Simulation summary

graphite (carbon) (space group P63/mmc), two-dimensional crystal, 3 layers | DFT-LDA | cleavage energy 0.15 J/m2
ordered W0.5Mo0.5N (space group P-3m1), (10-10) surface plane, 7.3 Å film | GGA-PBEsol | mean distance to the nearest neighbour 2.093 Å | distance between the film's outermost nuclei 6.214 Å | shortest distance between two atoms 2.065 Å